First-principles data

Compound; Space group; Case; Functional; Result
CdZnTe2; P3m1; under biaxial strain of +1.5% in the (0001) plane, other dimensions fixed; GGA-PBE; "hole effective mass mh* harmonically averaged over directions 0.156 m₀; ΔE vs. the undeformed cell 3.403 meV per atom; average in-plane stress (tensile positive) 1.223 GPa"
FePdAgIn; F-43m; at 4 gigapascals; GGA-PBEsol; "DOS at EF 0.713 states/eV per atom; avg. Fermi velocity vF 3.933 10⁵ m/s; spin polarization around the Fermi energy -55.07 %; max. atomic spin moment ms 3.029 Bohr magnetons"
PdAg2Cu3Sn2; Pm; -; LDA; atomic volume 15.2 Å3/atom
Cu2NiO3; P42/mmc; under uniaxial strain of +2.4% in the [110] direction; LDA; atomic volume 10.0 Å3/atom